Computed values

| crystal | symmetry | theory | remark | mixing energy relative to CsLi3Ta4S12 and CsLi3Nb4S12 in the Im-3 structure [meV per atom] |
|---|---|---|---|---|
| ordered Cs0.25Li0.75Ta0.25Nb0.75S3 | No. 148 | MACE-MPA-0 (machine-learned potential) | doubtful: the cell and its end members may not have kept one structure | 1.328 |